DFT results

Crystal, Space group, System, Functional, Mean atomic volume [Å³/atom]
ScLuCs2Se4, "R-3m, rhombohedral", -, hybrid DFT (HSE06), 30.4
GaNiTlF6, "P312, trigonal", -, CHGNet 0.3.0 (machine-learned potential), 16.6
NbTiSi4, "F222, orthorhombic", -1.2% strain applied along the [010] axis, DFT (r2SCAN), 14.1
BaLuCuS3, Cmcm, -, MACE-MPA-0 (machine-learned potential), 22.5